Computed values

Crystal, Case, Functional, Remark, Defect concentration n_d that lowers κ_L by 10% at 300 K [cm^-3], Defect concentration n_d that lowers κ_L by 50% at 300 K [cm^-3]
4H-silicon carbide, "substitutional Zn impurity at the Si site (Zn_Si), 4H polytype, neutral defect on the hexagonal Si site with 2 unpaired electrons, orientational average", PBEsol (partly with r2SCAN force constants) + T-matrix and Boltzmann transport, "the same calculation in r2SCAN missed its lab check; leaves out scattering by the defect's spin or reorientation; rough, as its electronic state depends on the k-points; sensitive to a small gap between the defect's levels", 1.8e+18, 4.7e+19